DFT results

Zr₆P₂O (C2/m, No. 12), interstitial He atom
functional: DFT-r2SCAN
remark: in a cell of 18 atoms
binding energy of one added He atom: -2.61 eV
volume that one added He atom takes up: 5.8 Å³

HfIn (P4/mmm, No. 123)
functional: DFT-r2SCAN
shear modulus: 60 GPa
Young's modulus: 152 GPa

Ca7Ge3N2 (I4/mmm)
functional: DFT-r2SCAN
largest atomic moment: 0.55 μB
magnetisation: 0.00 T
size of the spin polarisation at Fermi level: 0.00 %
lead of parallel spins over the best other order: -55 meV per magnetic atom

Ge₂TeSe(101̄7) (R3̄m, No. 166)
functional: r2SCAN+rVV10
remark: perhaps lowered by a distortion
surface energy: 0.36 J/m2

Na3PdAs3 (Pnma)
functional: DFT-r2SCAN
bulk modulus: 30 GPa

Sb₄Te₃Se₃ (Cm, No. 8)
functional: r2SCAN+rVV10
volume: 30.2 Å³/atom

LiTi₂O₄ (P1̄, No. 2)
functional: r2SCAN+U
remark: the magnetic order is undecided
largest atomic moment: 0.61 μB
magnetisation: 0.00 T
lead of parallel spins over the best other order: -1 meV per magnetic atom

4M-yttrium fluoroselenide
functional: r2SCAN+rVV10
net moment: 0.00 μB/atom